DFT results

* GaN (space group P63mc) doped with 2.7×10²¹ cm⁻³ F (6.25% of the N sublattice), periodic array of neutral dopants, at the undoped r2SCAN lattice, lowest competing form, site symmetry m: r2SCAN meta-GGA (remark: not checked against measurements) energy relative to the preferred form with site symmetry m 0.17 eV, ⟨dNN⟩ around F 2.206 Å, shortest F nearest-neighbor distance 1.862 Å, longest bond length around F 2.686 Å, F offset from the regular lattice position 1.03 Å